Al8P7As (Fmm2), on the lattice of Ga8P7As | mBJ | calculated E$_{gap}$ 2.26 eV